Computed values

a-WO3 with 4.1 OH/nm² (W native oxide model), dimethylbis(methylcyclopentadienyl)hafnium adsorbed, simulation cell cross-section 1.46 nm² / transition-state theory on optB88-vdW//r²SCAN+rVV10 (remark: not checked against measurements; one patch of a glass that a learned potential made) / Arrhenius E_a for molecular desorption at 250 °C 1.06 eV / log10[k_des,mol (s⁻¹)] at 150 °C 5.0 / log10[k_des,mol (s⁻¹)] at 250 °C 7.5 / log10[k_des,mol (s⁻¹)] at 350 °C 9.1 / log10[k_des,mol (s⁻¹)] at 450 °C 10.3
AlEt3 adsorbed on TiN(111), with a full layer of NH in the places of the next N, not dissociated, surface concentration 1.08E14 cm-2 / rev-vdW-DF2 (remark: not checked against measurements; an idealized termination; counts from the monomer, though the vapour can be largely dimers) / adsorbate binding energy E_b (more negative = stronger binding) -0.93 eV
bare Al(111), C atom (in CO; bonded to O, and to Al of the surface) of the adsorbed product of the step Ru(dmbd)(CO)3 → Ru(dmbd)(CO)2* + CO* (dmbd = 2,3-dimethylbutadiene), coverage 0.91 per nm² / RPBE ΔSCF on r²SCAN+rVV10 geometries (remark: its lab check passed, but had no case like this; the product may have lower forms) / C 1s XPS peak position on a Fermi-referenced binding-energy scale calibrated with one measured line 285.52 eV
CaPd2Ge2 (I4/mmm), r2SCAN-optimized geometry / HSE06 + Boltzmann transport with a constant mean free path (remark: the same calculation in r2SCAN missed its lab check) / apparent Hall density at T = 295 K based on the magnitude of the average R_H 10.3 ×10²² cm⁻³ / μ_H(295 K) per nm of mean free path 0.542 cm² V⁻¹ s⁻¹
the gas-phase dissociation ZnEt(SiMe3)⁺ → ZnEt + SiMe3⁺ / ωB97M-V//ωB97X-D3(BJ) (remark: not checked against measurements) / dissociation energy (T = 0 K) 1.47 eV
amorphous In-Ga-Zn oxide (In:Ga:Zn = 5:1:3), O atom (bonded to 2 In, 1 Ga and 1 Zn; 3.81 Å from the defect) at interstitial H (charge -1; as a hydroxyl; nearest metals Zn at 2.4 Å, In at 2.5 Å, In at 2.6 Å, In at 2.9 Å and In at 3.1 Å) / r2SCAN (remark: such values missed their lab check; a learned potential made the glass; it may ionize in a larger cell; metals trap two of the electrons, and in HSE06 such forms are almost never as stable as charge +1; includes a lasting rearrangement of the glass) / ¹⁷O C_Q 0.66 MHz / electric-field-gradient (EFG) asymmetry η 0.63
non-crystalline InGaZnO4 formed by cooling at 3 kelvin per picosecond, In atom (bonded to 5 O; 3.40 Å from the defect) at interstitial H (charge -1; as H on metal; nearest metals Zn at 1.6 Å, Ga at 2.0 Å, Zn at 2.2 Å, Zn at 2.8 Å and Ga at 2.9 Å) / r2SCAN (remark: not checked against measurements; a learned potential made the glass; usually not the lowest form at this charge; without the cell's charged background, about 0.2 eV higher per unit of positive charge; with the core hole its sign may differ) / initial-state In 1s core-level binding energy shift relative to the In average in the defect-free film 0.35 eV / change in the atom's initial-state In 1s binding energy on introducing the defect 0.12 eV
amorphous In-Ga-Zn oxide (In:Ga:Zn = 1:3:2), Zn atom (bonded to 4 O; 2.62 Å from the defect) at an O vacancy holding one H (charge -1; as H on metal; the missing O was bonded to 1 In, 1 Ga and 2 Zn; nearest metals Ga at 1.5 Å, Zn at 1.9 Å, Zn at 2.6 Å, In at 2.7 Å and Ga at 3.6 Å) / LAK on r²SCAN geometries (remark: such values missed their lab check; a learned potential made the glass; it may ionize in a larger cell; metals trap two of the electrons, and in HSE06 such forms are almost never as stable as charge +1) / C_Q(⁶⁷Zn) -33.2 MHz
gas-phase dissociative ionization e⁻ + IrCp(NMe3) → Ir(NMe3)⁺ (rearranged) + Cp + 2 e⁻ / ωB97M-V//ωB97X-D3(BJ) (remark: not checked against measurements) / thermodynamic threshold energy at 0 K 9.41 eV
Ni3Sn (Pmmn), (100) top surface, current along [001], single crystal with fully diffuse surfaces, with the a axis shorter than b / r²SCAN + a Boltzmann size-effect model (remark: not checked against measurements; its bulk resistivity comes from a calculation that missed its lab check) / film resistivity ρ at t = 5 nm, T = 295 K 13.0 micro-ohm cm / film resistivity ρ at t = 10 nm, T = 295 K 10.6 micro-ohm cm / film resistivity ρ at t = 20 nm, T = 295 K 9.14 micro-ohm cm
hydroxylated monoclinic HfO2(-111), with 2.3 terminal OH and 2.3 bridging OH per nm², surface O atom (bonded to 3 Hf, and to Hf of the adsorbate; 1.3 Å below the adsorbate-free surface's top heavy atom) beside reacted HfI4 (split into HfI3 (on Hf and O) and I (on Hf)), coverage 0.76 per nm² / PBEsol ΔSCF on r²SCAN+rVV10 geometries (remark: its lab check passed, but had no case like this; other products may be lower) / BE(O 1s) relative to E_vac of the surface prior to adsorption (single-line experimental calibration) 535.55 eV / O 1s CLS relative to the substrate component 0.20 eV
gaseous Rh(O)H, name: hydridooxorhodium / ωB97X-D3(BJ) / Rh partial atomic charge (Hirshfeld) 0.38 e / O partial atomic charge (Hirshfeld) -0.29 e / H partial atomic charge (Hirshfeld) -0.09 e / unpaired spin population on rhodium from Hirshfeld analysis 1.28 / unpaired spin population on oxygen from Hirshfeld analysis 0.74 / unpaired spin population on hydrogen from Hirshfeld analysis -0.02
InGaZnO4 (R3m) with Al on 25% of the Zn sites (3.1×10²¹ cm⁻³), crystal with Ga and Zn in separate layers, periodic array of neutral dopants, at the undoped r2SCAN lattice, no spin-orbit coupling / HSE06 on r²SCAN geometries (remark: this method missed its lab check) / Burstein–Moss shift ΔE_BM (undoped host, rigid bands, same electron concentration) 2.012 eV / m*_opt (undoped host, rigid bands, same electron concentration) 0.637 m_0 / unscreened plasma frequency ħω_p (rigid-band model of the undoped host, same electron density) 2.58 eV
gas-phase dissociation InMe2 → InMe + CH3 / CCSD(T)//ωB97X-D3(BJ) (remark: not checked against measurements) / bond dissociation energy (BDE) at 0 K 1.02 eV
isolated neutral H–B atom pair, lowest state found, head-on (180° c.m. scattering), c.m. energies / scalar-relativistic r²SCAN (remark: not checked against measurements) / minimum approach distance at an energy of 1 eV 0.792 angstrom / minimum approach distance at an energy of 3 eV 0.735 angstrom / minimum approach distance at an energy of 10 eV 0.615 angstrom / minimum approach distance at an energy of 30 eV 0.457 angstrom / minimum approach distance at an energy of 100 eV 0.2672 angstrom / minimum approach distance at an energy of 300 eV 0.1335 angstrom
HCO* on Ru(0001) at an EtCp precoverage of 1.9 nm⁻², cell cross-section 1.59 nm^2 / rev-vdW-DF2 (remark: an adsorbed state may be short-lived) / q_Bader(ads) -0.52 e / work-function difference between the surface with and without the adsorbate -0.02 eV / largest harmonic frequency of the adsorbed species 2765 cm^-1
vinyltrimethylsilane adsorbed on bare Cu(111), not dissociated, surface concentration 1.14E14 cm-2 / r²SCAN+rVV10 / total Bader charge summed over the adsorbate atoms, net of nuclear charge -0.17 e / ΔΦ_ads -0.99 eV
the gas-phase abstraction Rh(Me-amd)(CO)2 + H → Rh(CH3NC(CH3)NCH2)(CO)2 + H2, Me-amd: N,N'-dimethylacetamidinate / ωB97X-D3(BJ) / 298 K reaction entropy at 1 bar 3.8 J/(mol K) / change in zero-point energy on reaction -6.1 kJ/mol
rutile SnO2, iron replacing tin, charge state +1, 3 unpaired electrons, free-carrier scattering neglected, directionally averaged / PBEsol (partly with r²SCAN force constants) + T-matrix and Boltzmann transport (remark: the same calculation in r2SCAN missed its lab check on dopants that give free carriers; the defect's scattering is probably a little low; leaves out scattering by the defect's spin or reorientation; the change in the bonds probably reaches beyond the atoms calculated; sensitive to a small gap between the defect's levels) / defect concentration for a 10% reduction in lattice thermal conductivity at 300 K 3.9e+19 cm⁻³ / defect concentration for a 50% reduction in lattice thermal conductivity at 300 K 6.2e+20 cm⁻³
gas-phase reaction Al(C2H5)2Cp → Al(C2H5)(CH2)Cp + CH3 / a collision-limit estimate on r²SCAN-D4//PBE0-D3(BJ) with Lindemann falloff (remark: not checked against measurements) / log10 of the upper-bound rate coefficient in s⁻¹ (300 °C, 100 Pa N2 buffer gas) -9.3
dissociative electron attachment to gas-phase W(CO)5(N2) producing W(CO)5⁻ and N2 / PBE0-D3(BJ)//ωB97X-D3(BJ) (remark: not checked against measurements) / thermodynamic threshold energy at 0 K -1.18 eV
O vacancy with added 2 F near the interface of SiO2 on the polar faces of GaN, 0.7 Å into amorphous SiO2 from interface 1 (Ga face, (0001), of GaN) / HSE06 (remark: one site in one model) / M_tot (spin) for charge state 0 0.00 Bohr magnetons
surface decomposition of CH3CCHC(CH2)O* to CH3CCHCCH2* + O* on the Si termination of NiSi2(111) / rev-vdW-DF2 (remark: not checked against measurements) / reaction energy for separately adsorbed reactants and products 0.13 eV
Cu2O (Pn-3m), P on O's site / r²SCAN with HSE06 band edges (remark: this method missed its lab check on levels) / E_ZPL (hole capture, initial charge -1) 1.14 eV / E_rel (h⁺ capture at q = -1) 0.11 eV / mean energy of the phonons coupled to hole capture by a centre of charge -1 26 meV / lower bound on the electron–phonon coupling strength (Huang–Rhys S) for hole capture at defect charge -1 4.3 / classical hole capture barrier (q = -1) 2.32 eV / emission FWHM at 300 K for hole capture in charge state -1 0.19 eV
unsupported (100) nanosheet comprising 6 cationic layers of orthorhombic Pca21-Hf0.5Zr0.5O2, P_s along c, interleaved Hf and Zr atomic layers, double-sided HCl adsorption, 1 per side per 26 Å² cell / PBEsol on r²SCAN+rVV10 geometries (remark: not checked against measurements) / specific surface energy (mean of both faces, relative to the crystal and free HCl at 0 K) 0.54 J/m^2 / energy above the monoclinic bulk (space group P21/c), with HCl referenced to the free molecule at 0 K 197.4 meV per cation / energy of the parent bulk crystal relative to the bulk monoclinic (P21/c) phase 55.2 meV per cation / ΔE_ads per HCl vs. the bare slab (exothermic if negative) -1.604 eV
amorphous SiO2 with 4.1×10¹⁴ OH/cm², reaction O-H* + AlMe2(OiPr) → O-AlMe2* + iPrOH (AlMe2(OiPr) = isopropoxodimethylaluminium) at a full inhibitor layer of (dimethylamino)trimethylsilane (bound by SiMe3(NMe2) + H* → SiC3H9* + C2H7N; 2.8 per nm²), surface cell area 1.45 nm², p = 10 Pa / transition-state theory on optB88-vdW//r²SCAN+rVV10 (remark: not checked against measurements; one patch of a glass that a learned potential made; the slab has a lower form; with estimated vibrations) / Arrhenius activation energy of the reaction from the adsorbed state at 250 °C 0.73 eV / log10 of the forward rate constant from the adsorbed state (s⁻¹) at 250 °C 2.0 / log10(k_rev/s⁻¹) at 250 °C 5.4 / log10 of the reaction probability at 250 °C -8.9
interstitial H near the interface of SiO2 on Si(001) under 1.5% biaxial compression, 5.7 Å inside a-SiO2 from interface 1, coordinated by 1 O (q = +1) or 1 Si (q = -1) / HSE06 (remark: one site in one model; a metastable level; this method missed its lab check) / (0/-1) charge transition level above the Si VBM 0.25 eV / trap depth below the Si conduction band, 0/-1 transition 0.70 eV / (0/-1) charge transition level above the VBM of amorphous SiO2 4.10 eV / conduction band minimum of amorphous SiO2 minus the (0/-1) charge transition level 3.37 eV
GaAl7N8 (Cm), cadmium replacing aluminum, alloy with ordered site occupancy, 2a crystallographic site with 4 adjacent nitrogen atoms, 1.90 Å away on average / HSE06 (remark: a lower state may be missing; the host's gap may be too narrow; not checked against measurements) / (+1/0) level relative to the valence band maximum 0.23 eV / (+1/0) level's depth below the conduction band minimum 5.00 eV / (0/-1) level relative to the valence band maximum 0.93 eV / (0/-1) level's depth below the conduction band minimum 4.30 eV
bcc Mo(100) with 8.2 × 10¹⁴ atoms/cm² of randomly deposited H after a post-deposition anneal, mean over 2 configurations, 159 Å² surface unit cell / r²SCAN + Boltzmann transport (remark: this method missed its lab check; the bare face reconstructs in this cell) / degree of diffuse electron scattering, 1 - p (0 when purely specular) 0.879 / slope of film resistivity versus inverse thickness per surface, thick-film limit 11.24 μΩ cm nm
gaseous SiH2(NHMe2), name: (dimethylamine)dihydridosilicon / CCSD(T)//ωB97X-D3(BJ) (remark: not checked against measurements; the ion is at best metastable) / anion VDE (anion is a weakly bound complex of fragments) 1.36 eV
an isolated pair of neutral P and Sc atoms, lowest electronic state found, relative to the separate atoms / scalar-relativistic CCSD(T) (remark: not checked against measurements) / V(r = 0.15 Å) 10958.7 eV / V(r = 0.2 Å) 6279.5 eV / V(r = 0.25 Å) 3990.4 eV / V(r = 0.35 Å) 1886.9 eV / V(r = 0.4 Å) 1327.7 eV / V(r = 0.45 Å) 963.7 eV
CdTe (F-43m), CTB on (111), periodic rotation twins 35 Å apart, stretched 3% perpendicular to the twin plane, work against the corresponding constant stress counted / TASK on r²SCAN geometries (remark: not checked against measurements; a shift away from the gap comes only from the repetition) / computed narrowing of the energy gap E_g -0.003 eV / ΔE_VBM (E_VBM minus that of the perfect crystal) 0.002 eV / CBM shift relative to the perfect crystal 0.005 eV